Calculated properties

| Formula | Symmetry | System | Theory | Remark | Specific surface energy [J m-2] |
|---|---|---|---|---|---|
| (10-11) In3Ca9O2 surface | P-3m1 | - | r²SCAN | - | 0.71 |
| Rb2Sn2Te3 | I213 | (211) surface | r²SCAN | perhaps lowered by a distortion | 0.19 |
| (130) Ga4SiS4 surface | I-4 | - | r²SCAN | - | 0.65 |
| ErZr3Ru4 | Im-3m | (110) surface | r²SCAN | - | 2.23 |
| MnBeB3 | Cm | (20-1) surface, no spin | r²SCAN | - | 2.70 |
| (20-1) Hf4Sc3N8 surface | C2/m | - | r²SCAN | - | 1.43 |
| (211) Cu4MnY surface | F-43m | - | r²SCAN | - | 1.56 |
| (001) InBiNa2Se4 surface | P2/c | - | r²SCAN | - | 0.32 |